Crystal & Space group & Case & Functional & Average DOS within approximately ±0.4 eV of the Fermi level [states/eV per atom] \\
\hline
Y2Pd3AgAl4 & #21 & Au atom occupying a Pd lattice site (Au(Pd)) (4-fold site), 1 in 9 & optB88-vdW & 0.608 \\
α-Nb2C & #62 & - & LDA & 0.502 \\